Simulation summary

[DFT-r2SCAN] Zr segregated at the Σ3 (112)[1-10] symmetric tilt grain boundary in fcc Cu, Cu substitutional site, 3.2 Å off the boundary plane, 1 solute/0.63 nm² (remark: this method missed its lab check): E_seg relative to a substitutional site in bulk Cu (negative if bound) = -0.48 eV
[DFT-r2SCAN] Al segregated to the coincidence interface between Cu(111) and Ti(0001), solute coverage 1 atom per 0.66 nm², 4:3 coincidence cell, 30° rotation, Ti strained -0.6% and -0.6% (remark: not checked against measurements; an idealized interface, with no sites tried inside the Ti): E_seg,min (from a bulk Cu substitutional site, negative if bound) = -0.02 eV
[DFT-r2SCAN] Co at the Cu(111)/TaN(0001) coincidence interface with N-terminated WC-type TaN, 0.66 nm² of interface per solute atom, surface cell ratio 4:3, relative rotation 30°, residual TaN strain -0.6% / -0.6% (remark: not checked against measurements; an idealized interface, with no sites tried inside the TaN): E_seg,min (from a bulk Cu substitutional site, negative if bound) = -0.39 eV
[DFT-PBEsol] tin at the coincidence-lattice interface of copper (111) with the (0001) face of β-phase Si3N4, 0.50 nm² of interface per solute atom, surface cell ratio 9:1, relative rotation 0°, residual Si3N4 strain -0.3% / -0.3% (remark: not checked against measurements; an idealized interface, with no sites tried inside the Si3N4): E_seg,min (from a bulk Cu substitutional site, negative if bound) = -0.44 eV
[DFT-r2SCAN] Si segregated to the coincidence interface between Cu(111) and Ru(0001), substituting on the most compressed Cu site, one solute atom per 0.72 nm², matched at 13:12 surface cells, rotated by 16.1°, Ru strained by -2.7% and -2.7% (remark: not checked against measurements; an idealized interface, with no sites tried inside the Ru): E_seg relative to a substitutional site in bulk Cu (negative if bound) = 0.00 eV
[DFT-r2SCAN] Ti at the coincidence boundary between Cu (111) and hexagonal wurtzite AlN (000-1) terminated by N, solute replacing the most compressed Cu atom, one per 0.72 nm², 13:9 surface-cell coincidence, 13.9° rotation, strain on AlN -2.2% and -2.2% (remark: not checked against measurements; an idealized interface, with no sites tried inside the AlN): E_seg relative to a substitutional site in bulk Cu (negative if bound) = -0.21 eV
[DFT-r2SCAN] titanium at the coincidence-lattice interface of copper (111) with the oxygen-terminated (0001) face of α-quartz SiO2, solute replacing the most compressed Cu atom, one per 0.66 nm², 4:1 surface-cell coincidence, 0° rotation, strain on SiO2 2.8% and 2.8% (remark: not checked against measurements; an idealized interface, with no sites tried inside the SiO2): E_seg relative to a substitutional site in bulk Cu (negative if bound) = -0.20 eV
[DFT-PBEsol] Pd at the Cu(111)/TiN(111) coincidence interface with N-terminated TiN, 0.66 nm² of interface per solute atom, surface cell ratio 4:3, relative rotation 30°, residual TiN strain -2.4% / -2.4% (remark: not checked against measurements; an idealized interface, with no sites tried inside the TiN): E_seg,min (from a bulk Cu substitutional site, negative if bound) = -0.02 eV
[DFT-r2SCAN] Bi at the coincidence interface of Cu(111) with bcc Ta(110), substituting on the most compressed Cu site, one solute atom per 0.78 nm², matched at 14:10 surface cells, rotated by 10.2°, Ta strained by 3.1% and -2.7% (remark: not checked against measurements; an idealized interface, with no sites tried inside the Ta): E_seg relative to a substitutional site in bulk Cu (negative if bound) = 0.17 eV
[DFT-r2SCAN] Ag at the coincidence interface of Cu(111) with Al-terminated α-Al2O3(0001), substituting on the most open Cu site, one solute atom per 0.72 nm², matched at 13:4 surface cells, rotated by 13.9°, Al2O3 strained by -4.2% and -4.2% (remark: not checked against measurements; an idealized interface, with no sites tried inside the Al2O3; the cell's two interfaces act on each other across the thin layer): E_seg relative to a substitutional site in bulk Cu (negative if bound) = -0.66 eV
[DFT-r2SCAN] Mg at the coincidence interface of Cu(111) with Si-terminated 3C-SiC(111), substituting on the most compressed Cu site, one solute atom per 0.72 nm², matched at 13:9 surface cells, rotated by 13.9°, SiC strained by -1.4% and -1.4% (remark: not checked against measurements; an idealized interface, with no sites tried inside the SiC): E_seg relative to a substitutional site in bulk Cu (negative if bound) = 0.05 eV
[DFT-r2SCAN] titanium at the coincidence interface joining the (111) face of copper to the tantalum-terminated (0001) face of trigonal Ta2N, solute replacing the most compressed Cu atom, one per 0.72 nm², 13:9 surface-cell coincidence, 13.9° rotation, strain on Ta2N -1.2% and -1.2% (remark: not checked against measurements; an idealized interface, with no sites tried inside the Ta2N): E_seg relative to a substitutional site in bulk Cu (negative if bound) = -0.01 eV